Simulation summary

Task: estimate the HSE06 on r2SCAN+rVV10 geometries result for polar orthorhombic (Pca21) ZrO2 with Y on 3.12% of the cation sites and Cl on 1.56% of the anion sites (stress-free, one quasi-random Zr31YO63Cl cell, uniform polarization reversal through the tetragonal structure) (remark: not checked against measurements).
Answer: transition-state energy for polarization switching, relative to the initial polar state 47.2 meV per formula unit

Q: What does PBE0-D3(BJ)/SMD//B3LYP-D4 give for the splitting of the Si–N linkage of Si(OH)3-N(SiH3)2 (a molecular model of silicon nitride) by a pair of HF molecules in aqueous media (3 additional explicit water molecules, 1 M preassociated etchant, associative pathway) (remark: this method missed its lab check)?
A: The relative Gibbs energy of the post-reaction complex (25 °C, separated reactants as zero) is -14.8 kJ mol⁻¹.

Q: What does DFT-HSE06 give for the (Ge(Al) + C(Al)) complex in corundum (aluminium oxide) (charge -1, spin 1/2, about C3 symmetry, nucleus: Al with 6 O at 1.84 to 2.00 Å, 4.4 Å from the atom with the most spin, mean of 3 alike) (remark: this charge is never the stable one; the isotropic part lacks core polarization)?
A: The smallest-magnitude principal value of the ²⁷Al hyperfine tensor is 6.27 MHz, the principal ²⁷Al hyperfine coupling of second-largest magnitude is 6.40 MHz and the largest-magnitude principal value of the ²⁷Al hyperfine tensor is 8.08 MHz.

Q: What does DD-RSH-CAM give for the Ar(i) defect in rhombohedral aluminum trifluoride (remark: a lower state may be missing; the carriers may be the host's own; a charge may not be stable; this method missed its lab check on levels)?
A: The FWHM at 300 K of the luminescence from electron capture by a centre of charge +1 is 1.11 eV.